compound  space group  theory  energy relative to the competing phase assemblage in the random-phase approximation [meV/atom]
Zr₃ScN₄  #221  the RPA on the rivals' mixture (on r2SCAN's orbitals)  13
Ag₂O₃  #43  the RPA on the rivals' mixture (on r2SCAN's orbitals)  113
AlZr₃C  #221  the RPA on the rivals' mixture (on r2SCAN's orbitals)  71
Rh₂HoP₂  #139  the RPA on the rivals' mixture (on r2SCAN's orbitals)  46
Pd₄Sr₃H₁₂  #229  the RPA on the rivals' mixture (on r2SCAN's orbitals)  30
YGe₂  #63  the RPA on the rivals' mixture (on r2SCAN's orbitals)  39
ScTiTa2C3N  P4/nmm  the RPA on the rivals' mixture (on r2SCAN's orbitals)  47
GaPtBaO  #129  the RPA on the rivals' mixture (on r2SCAN's orbitals)  49
Zr2Si2AsTe  P4/nmm  the RPA on the rivals' mixture (on r2SCAN's orbitals)  32
MgHfO3  R3c  the RPA on the rivals' mixture (on r2SCAN's orbitals)  36
Li2Zn5TiS8  P-4  the RPA on the rivals' mixture (on r2SCAN's orbitals)  89
Rh₂Er₅B₈  #164  the RPA on the rivals' mixture (on r2SCAN's orbitals)  189
InAlF6  Fm-3m  the RPA on the rivals' mixture (on r2SCAN's orbitals)  8
HfMg₂O₄  #91  the RPA on the rivals' mixture (on r2SCAN's orbitals)  44
orthorhombic Cu₃Ge  -  the RPA on the rivals' mixture (on r2SCAN's orbitals)  -19
Nb₂GeB₂  #59  the RPA on the rivals' mixture (on r2SCAN's orbitals)  72